First-principles data

Q: What does DFT (PBEsol) give for Co6TiMgC2 (P4/mmm, no. 123) (uniaxial strain ∥ [100]: +1%)?
A: The cell length c is 7.437 Å, the mass density is 7.239 g/cm3, the mean NN distance is 2.003 Å, the shortest Ti–X distance (X in the first shell) is 2.546 Å, the distance from titanium to the furthest atom in its first coordination sphere is 2.634 Å and the average Poisson strain is -0.228 %.